Simulation summary

crystal, space group, theory, density [g/cm³], mean distance to the nearest neighbour [Å], lattice constant a [Å], lattice constant b [Å], lattice constant c [Å], β of the conventional cell [°], experimental value
monoclinic O₃Se, C2/m, PBE+D3(BJ), 4.345, 1.841, 4.814, 8.334, 5.086, 107.9, O3Se (P-421c): density = 3.44 g/cm³